Simulation summary

## chlorine azide (N3Cl) [Cmc2_1], 8 GPa
rVV10 results
lowest zone-centre optic mode frequency (negative when imaginary): 102.4 cm^-1

## Li3InAl2Te6 [I-4]
PET-MAD-S 1.6 (machine-learned potential) results
lowest zone-centre optic mode frequency (negative when imaginary): 33.69 cm^-1

## In2GaP3 [Cmc2_1]
DFT-HSE06 results
calculated smallest direct gap: 1.699 eV

## Rb2CrF5 [P4/mmm], (001) plane strained biaxially by +4.5%
rMGGAC results
largest on-site spin moment: 2.847 μ_B